Simulation summary

- Ti2W2Co2NiPt (Cmmm, No. 65): optPBE-vdW N(E) within ~0.4 eV of EF 1.006 states/eV per atom, mixing energy relative to TiWCoPt and TiWCoNi in the Pmmm structure -0.634 meV/atom
- K3LaBr6 (R-3): r2SCAN theoretical band gap 4.64 eV
- Cu3Si (tricopper silicide) (P63/mmc, No. 194), (0001) facet, 10.2 Å film: LDA N(E) within ~0.2 eV of EF 0.370 states/eV per atom
- Ba2Ru7O18 (P-1, No. 2): AM05 N(E) within ~0.4 eV of EF 0.703 states/eV per atom, degree of spin polarisation around EF -0.50 %, maximum site-projected spin moment 0.179 μB